DFT results

Q: What does HSE06 give for YRh4Si2 [P42/mnm]?
A: The density of states within about 0.4 eV of the Fermi level is 0.410 states/eV per atom.

Q: What does LDA give for Mg3IrAu2 intermetallic [P4/mmm, tetragonal]?
A: The density of states within about 0.4 eV of the Fermi level is 0.301 states/eV per atom.

Task: estimate the r2SCAN+SOC result for Au substituting for Pd (site 2 of 3) in La2Pd4AgSi3 [P-4m2] (1 in 16).
Answer: density of states within about 0.4 eV of the Fermi level 0.516 states/eV per atom

Q: What does N12 give for a neutral Ti vacancy in TiAu4Zn3 [P4/mmm] (32-atom cell)?
A: The density of states within about 0.4 eV of the Fermi level is 0.525 states/eV per atom.